| crystal | space group | functional | enthalpy of formation [eV/atom] | experiment |
|---|---|---|---|---|
| La2V2Ge3 | Cmcm | r2SCAN meta-GGA | -0.60 | - |
| Li2Ba2B15 | P4/mmm | r2SCAN meta-GGA | -0.42 | - |
| Cs₂NbS₅V | Cm | r2SCAN meta-GGA | -1.25 | - |
| BiF₆Mg | Fm3̄m | r2SCAN meta-GGA | -2.75 | - |
| Cs₂EuO₂ | Pbcn | r2SCAN meta-GGA | -1.84 | - |
| Al₃O₅Zn | P1̄ | r2SCAN meta-GGA | -2.87 | - |
| MoN₄Sc₄ | I4/m | r2SCAN meta-GGA | -1.68 | - |
| CuLu₃O₅ | P3̄c1 | r2SCAN meta-GGA | -3.18 | - |
| Cd₅F₅H₆O₇Tl | P1 | r²SCAN+rVV10 | -1.58 | - |
| InSc₃Se₆ | P2 | r²SCAN+rVV10 | -1.64 | - |
| CMgO₄Pb | Pnma | HSE06 hybrid DFT | -1.80 | - |
| CoFe₂MgMo₂O₈ | C2/m | r²SCAN+U | -1.93 | - |
| Zr2TiB2 | P4/mbm | r2SCAN meta-GGA | -0.60 | - |
| MoSe3 | P1 | r²SCAN+rVV10 | -0.54 | - |
| Ag₃LaO₅Sn | C2/m | r²SCAN+rVV10 | -1.55 | - |
| MoRe₂Si | Fm3̄m | GGA-PBEsol | -0.02 | - |
| CaHf₂O₁₂SrTa₄ | Pmm2 | r²SCANh | -3.19 | - |
| CmPS₃ | P2₁/c | r²SCAN+rVV10 | -1.12 | - |
| AuInO₅Pb | P2₁2₁2₁ | r²SCAN+rVV10 | -1.06 | - |
| GeInO | C2/c | r2SCAN meta-GGA | -1.01 | - |
| Ni3TiO5 | C2/m | r²SCAN+U | -1.85 | - |
| CsNa₃S₁₀ | P2₁/c | HSE06 hybrid DFT | -0.58 | - |
| Cu₂Ni₃S₄ | P4̄3m | r²SCAN+rVV10 | -0.29 | - |
| BeB4O6(OH)2 | P21 | r2SCAN meta-GGA | -2.31 | - |
| Mg₂O₃V | P3̄m1 | r²SCANh | -2.84 | - |
| ZnHfRuO6 | P-1 | r2SCAN meta-GGA | -1.97 | - |
| BiMo₃ | Pmma | r²SCAN+rVV10 | 0.04 | - |
| GeNiO₅Ti | P1̄ | r²SCAN+U | -2.25 | - |
| triclinic BiNiO₃ | - | r²SCAN+U | -1.19 | - |
| Ba₃K₂Nb₂O₁₃Re₂ | Amm2 | r2SCAN meta-GGA | -2.62 | - |
| CuFeO₂ | I2₁3 | r²SCAN+U | -1.04 | CuFeO2 (R-3m): formation enthalpy -512.9 kJ/mol, or -1.329 eV/atom (298 K) |
| I₃Sc | P2₁/c | r²SCAN+rVV10 | -1.21 | I3Sc (FeCl3 type, R-3): formation enthalpy -552 kJ/mol, or -1.43 eV/atom (298 K) |